- process InCl3(g) + e⁻ → InCl2(g) + Cl⁺(g) + 2e⁻: CCSD(T)//ωB97X-D3(BJ) (remark: not checked against measurements) thermochemical threshold Eth(0 K) 16.58 eV
- silicon (100) surface in the 2×1 reconstruction with one fluorine atom at each end of every dimer, etch step F2(g) → F (on a further Si and a further Si) + F (on a further Si), with the surface's Si-Si parted (the first reaction of F2 near the C-Si back bond of (*Si)CF3; once the site has reacted with 2 F2; C in place of the reacting Si atom), 1.18 nm² cell: r2SCAN+rVV10 (remark: the saddle may be that of another motion; so low a frequency is only rough) lower limit for the imaginary reaction-coordinate frequency of the activated complex 63 cm⁻¹
- bilayer-stepped 4H-SiC(000-1):H surface, reaction Cl(g) + H* → HCl(g) (abstraction by a radical) at a surface Si atom at a step's edge, 2.62 nm² cell: r2SCAN+rVV10 (remark: not checked against measurements; a carrier lies partly on the slab's underside; the surface has already gained unpaired spins) binding energy before reaction (negative if bound) -1.24 eV
- sixth transition state in the aqueous cleavage of the Si-N bond of Si(NHSiH3)2F-NHSiH3 (a cluster model of silicon nitride) by HF with H3O⁺, 3 further explicit waters, etchant at 1 mol/L, its parts already together, associative path; at this point: Si-N breaks: B3LYP-D4/C-PCM Si–N distance to the leaving group 3.071 Å, imaginary frequency magnitude 60 cm⁻¹
- amorphous HfO2 with 6.7×10¹⁴ OH/cm², reaction O-H* + HfCl4 → O-HfCl3* + HCl at a full inhibitor layer of 2,2,6,6-tetramethyl-3,5-heptanedione (enol) (bound by Hthd + OH* → C11H19O2* + H2O; 1.7 per nm²), 1.19 nm² cell: HSE06-D3(BJ)//r2SCAN+rVV10 (remark: not checked against measurements; a surface atom is drawn up, over an unknown barrier; one patch of a glass that a learned potential made) overall reaction energy, separated reactants to separated products 0.63 eV
- In2O3 (amorphous), In atom (with a share of the trapped electrons; neighbours O at 2.17, 2.25, 2.26 and 2.33 Å; nearest metal In at 3.12 Å; 1.92 Å from the defect) at an O vacancy (charge 0; the missing O was bonded to 3 In; nearest metals In at 1.9 Å, In at 2.4 Å, In at 3.1 Å, In at 3.7 Å and In at 3.8 Å): r2SCAN ΔSCF (remark: not checked against measurements; a learned potential made the glass; the structure isn't a minimum in HSE06; it may ionize in a larger cell; includes a lasting rearrangement of the glass) In 3d core-level binding energy shift relative to the In average in the defect-free film -0.43 eV
- NH adlayer on Si-terminated TiSi2 (C54) (111), 1.36 nm² cell: rev-vdW-DF2 (remark: not checked against measurements) mean formation energy per adsorbate at 0.7 per nm², against NH3(g) and H2(g) -0.49 eV
- a 3-atom Ru cluster on α-cristobalite SiO2(101) with 4.9 single silanols per nm², lowest heaped or upright form: r2SCAN+rVV10 (remark: may include a change of the surface itself) minimum Ru-Ru interatomic distance in the cluster 2.33 Å, d_min to surface O 2.39 Å, total Bader charge of the cluster 0.14 e, Hirshfeld-partitioned net spin moment on the supported cluster 7.8 Bohr magnetons, adhesion energy of the cluster to the support, without cluster relaxation energy (positive = attractive) 1.63 eV